DFT results

crystal	symmetry	functional	lattice thermal conductivity along the most conductive direction at room temperature from the Boltzmann transport equation with HSE06 [W/m·K]
BeCa2N2	I4/mmm	hybrid DFT (HSE06)	15.58